Simulation summary

When neutral V_O (next to 1 Hf and 2 Sn) in SnHfO₄ (Cmmm) (supercell of 24 atoms) is calculated with HSE06@PBE, the calculated widest gap in the density of states around E_F is 1.674 eV and the calculated energy of the lowest unoccupied state relative to the highest occupied state is 1.674 eV.
When a 2D form of Ga₂Al₂Te₂SeS is calculated with DFT (PBEsol) (remark: doubtful), the ionisation energy is 5.7 eV.
When Na₂H₈AsPO₁₀ (Pm) is calculated with DFT (PBE) (remark: doubtful: it includes the strain energy of another functional's geometry), the formation energy per atom is -1.4 eV per atom.
When the (100) surface of HfTiO4 (C2/m) (10.3 Å film) is calculated with DFT (PBE), the ionisation energy is 6.0 eV.
We ran DFT-LDA on Sb_S in PdSeS (P2₁/c) (on 1 of 8 sublattice sites) (remark: doubtful: it includes the strain energy of another functional's geometry) and found that its substitution energy is 0.0 eV.
We ran DFT (PBEsol) on the (100) surface of LiMnAs (P4/nmm) (9.6 Å film) (remark: not the ground state) and found that its density of states within about 0.2 eV of the Fermi energy is 0.494 states/eV per atom, its spin polarization around the Fermi energy is -7.28 % and its maximum spin magnetic moment on a single atom is 2.843 μB.
We ran DFT (PBE) on a (010)-oriented BiAgS surface (Pnma) (6.6 Å thick layer) and found that its γ_surf is 0.2 J/m2.
We ran HSE06@PBE on C_N (site 1 of 6) in Ga₅InN₆ (Cm) (on 1 of 18 sublattice sites) and found that its calculated energy of the lowest unoccupied state relative to the highest occupied state is 0.697 eV, its total magnetization of the cell is 0.998 μB and its maximum spin magnetic moment on a single atom is 0.164 μB.